Computed values

Cl$_{6}$K$_{2}$LaRb in R3
functional: HSE06+BSE
remark: doubtful
binding energy of the lowest direct exciton: 2.358 eV
energy of the lowest bright exciton: 5.077 eV
refractive index at 589 nm with excitons: 1.693

Al4AsSb3 in P3m1, +3% uniaxial strain along [0001]
functional: LMBJ
calculated smallest direct gap: 0.842 eV

CsLiSO4 in F-43m
functional: r2SCAN+rVV10
calculated band gap: 5.8 eV

GeO$_{4}$Sc$_{2}$ in R$\bar{3}$m
functional: rVV10
remark: without LO-TO splitting
highest zone-center phonon: 556 cm-1

Cu$_{3}$Ni$_{2}$Pt$_{2}$Ru in Fmmm
functional: DFT (PBEsol)
bulk modulus: 234 GPa

LaNiO$_{2}$ in P4/mmm, biaxial ε$_{∥}$ = -1.6%, (001) plane
functional: HSEsol
density of states within about 0.2 eV of the Fermi level: 0.079 states/eV per atom
spin polarisation near the Fermi level: 66.75 %
largest spin moment on one atom: 0.952 μB

CdSi$_{2}$SrZn in I$\bar{4}$m2
functional: WC
density of states within about 0.2 eV of the Fermi level: 0.196 states/eV per atom

ZrHf2CuN in P4/mmm
functional: HSEsol+SOC
lowest optical phonon at the zone centre (negative if imaginary): 94.36 cm⁻¹